First-principles data

Formula, Case, Theory, Remark, Result
β-Si3N4(0001) with NH2 and NH coverages of 6.0 and 6.0 nm⁻², "etch step (*N)2(*NH)TiF + HF(g) + H2O(g) → (*N)2TiF2···*NH2 + H2O(g) (HF adding across the Ti-N back bond (to *NH), with H2O as the proton's relay; Ti in place of the reacting Si atom), 1.50 nm² surface cell", transition-state theory on RPBE//r2SCAN+rVV10, r2SCAN+rVV10 missed its lab check on barriers; a lower path may exist, "log10 of the rate constant of crossing the barrier in s⁻¹ (from the adsorbed state, 25 °C) -8.0; log10 of the rate constant of crossing the barrier in s⁻¹ (from the adsorbed state, 250 °C) 0.8; log10 of the rate constant of crossing the barrier in s⁻¹ (from the adsorbed state, 600 °C) 5.4"
α-cristobalite SiO2(101) with 4.9 single silanols per nm², "reaction O-Hf(C5H5)2Cl* + H2O → O-Hf(C5H5)2(OH)* + HCl (co-reactant's ligand exchange; following O-H* + HfCp2Cl2 → O-Hf(C5H5)2Cl* + HCl; the grafted Hf is bonded to one O of the surface), 1.63 nm² cell", transition-state theory on r2SCAN+rVV10, this method missed its lab check on barriers; a higher saddle may lie on the way; the products lie above the transition state, "log10 of the rate constant of crossing the barrier in s⁻¹ (from the adsorbed state, 300 °C) 4.5; log10 of the rate constant of crossing the barrier in s⁻¹ (from the adsorbed state, 400 °C) 5.7"
"monoclinic HfO2(-111) hydroxylated with 2.3 terminal OH, 2.3 bridging OH and 2.3 H2O per nm²", "etch step *Hf + *OH + HF(g) → *Hf-F + H2O(g) (HF turning OH into H2O), 1.31 nm² surface cell", transition-state theory on r2SCAN+rVV10, not checked against measurements; the products lie above the transition state, "log10 of the rate constant of crossing the barrier in s⁻¹ (from the adsorbed state, 25 °C) 11.1; log10 of the rate constant of crossing the barrier in s⁻¹ (from the adsorbed state, 250 °C) 11.6; log10 of the rate constant of crossing the barrier in s⁻¹ (from the adsorbed state, 600 °C) 11.9"
"AlN(10-10) fully covered by NH2 on the top Al sites and H on the top N sites, one per site", "reaction N-H* + AlMe3 → N-AlMe2* + CH4 (first ligand exchange), 0.93 nm² surface cell", transition-state theory on HSE06-D3(BJ)//r2SCAN+rVV10, r2SCAN+rVV10 missed its lab check on barriers; a higher saddle may lie on the way; other bonds change too, "log10 of the rate constant of crossing the barrier in s⁻¹ (from the adsorbed state, 100 °C) -1.7; log10 of the rate constant of crossing the barrier in s⁻¹ (from the adsorbed state, 200 °C) 1.2; log10 of the rate constant of crossing the barrier in s⁻¹ (from the adsorbed state, 300 °C) 3.1; log10 of the rate constant of crossing the barrier in s⁻¹ (from the adsorbed state, 400 °C) 4.5"
hydroxylated m-ZrO2(-111) (4.5 bridging OH nm⁻²), "reaction O-H* + O-Zr(NEtMe)3* → (O)2Zr(NEtMe)2* + HNEtMe (later ligand exchange; following O-H* + Zr(NEtMe)4 → O-Zr(NEtMe)3* + HNEtMe; the grafted Zr is bonded to two O of the surface), 1.33 nm² surface cell", transition-state theory on RPBE//r2SCAN+rVV10, r2SCAN+rVV10 missed its lab check on barriers; the products lie above the transition state, log10 of the rate constant of crossing the barrier in s⁻¹ (100 °C) 6.6; log10 of the rate constant of crossing the barrier in s⁻¹ (200 °C) 8.0; log10 of the rate constant of crossing the barrier in s⁻¹ (300 °C) 8.9; log10 of the rate constant of crossing the barrier in s⁻¹ (400 °C) 9.6
Ir(111) with 1.0 O per nm² on its terrace, "etch step *Ir + *O → IrO(g) (the Ir is an adatom, and takes O from the terrace), 1.02 nm² cell", transition-state theory on r2SCAN+rVV10, not checked against measurements; a higher saddle may lie on the way; the products lie above the transition state, log10 of the rate constant of crossing the barrier in s⁻¹ (25 °C) 2.0; log10 of the rate constant of crossing the barrier in s⁻¹ (250 °C) 6.7; log10 of the rate constant of crossing the barrier in s⁻¹ (600 °C) 9.3
"fluorinated β-Ga2O3(010), with 11.6 F per nm²", "ligand transfer F* + AlCl(CH3)2 → Cl* + AlF(CH3)2, which hands Cl to a top Ga atom (originally bonded to 3 F and 2 O; already with 2 Cl in place of as many F), 1.37 nm² cell", transition-state theory on r2SCAN+rVV10, "this method missed its lab check on barriers; a higher saddle may lie on the way; the products lie above the transition state; the surface is metastable, as it has a lower form", "log10 of the rate constant of crossing the barrier in s⁻¹ (from the adsorbed state, 150 °C) 3.8; log10 of the rate constant of crossing the barrier in s⁻¹ (from the adsorbed state, 250 °C) 5.3; log10 of the rate constant of crossing the barrier in s⁻¹ (from the adsorbed state, 350 °C) 6.4"
otherwise H-covered Si(001)-2×1, "reaction GeH3* + H* → GeH2* + H2(g) (elimination from an adsorbed fragment; the group's H leaves with the other site's H) at the two atoms of one dimer (Ge-GeH3 and Ge-H), 2.36 nm² cell", transition-state theory on r2SCAN+rVV10, "not checked against measurements; may be too high, as the path was followed without spin", log10 of the rate constant of crossing the barrier in s⁻¹ (400 °C) -2.0; log10 of the rate constant of crossing the barrier in s⁻¹ (600 °C) 1.7; log10 of the rate constant of crossing the barrier in s⁻¹ (800 °C) 4.1; log10 of the rate constant of crossing the barrier in s⁻¹ (1000 °C) 5.8